{"compound": "wurtzite AlN", "space_group": "P63mc, hexagonal", "system": "substitutional Ag on the Al site (Ag_Al), charge state +1, 3 unpaired electrons, free-carrier scattering neglected, defect concentration 1 × 10²⁰ cm⁻³, directionally averaged", "method": "PBEsol (partly with r2SCAN force constants) + T-matrix and Boltzmann transport", "remark": "the same calculation in r2SCAN missed its lab check on dopants that give free carriers; the defect's scattering is probably a little low; leaves out scattering by the defect's spin or reorientation; from a small supercell, whose images affect the defect strongly", "phonon thermal conductivity at 200 K [W/(m K)]": 148, "phonon thermal conductivity at 400 K [W/(m K)]": 92.2, "phonon thermal conductivity at 600 K [W/(m K)]": 67.9}
{"compound": "4H-SiC", "system": "Pt at an interstitial site (Pt_i), 4H, charge q = 0, n_def = 1 × 10²⁰ cm⁻³, isotropic average", "method": "PBEsol (partly with r2SCAN force constants) + T-matrix and Boltzmann transport", "remark": "the same calculation in r2SCAN missed its lab check; from a small supercell, whose images affect the defect strongly", "phonon thermal conductivity at 200 K [W/(m K)]": 119, "phonon thermal conductivity at 400 K [W/(m K)]": 76.6, "phonon thermal conductivity at 600 K [W/(m K)]": 59.7}